(001)-oriented polar orthorhombic Hf₀.₅Zr₀.₅O₂ (space group Pca2_1) between short-circuited titanium-terminated TiN(111) electrodes, 8 cation planes thick, ordered alloy, rock-salt TiN strained to fit the film, abrupt single-domain model, polarization counted from cubic fluorite, with 1/2 O removed for each outermost cation at its top interface, polarized away from the top interface, at the interface that the polarization points away from by r2SCAN+rVV10 (remark: not checked against measurements; the film became distorted at an interface) -> surface density of contacts between the film's Hf and the electrode's Ti 13.9 per nm², minimum distance between Hf in the film and Ti in the electrode 2.92 angstrom, mean separation of film Hf and electrode Ti atoms in contact across the interface 3.40 angstrom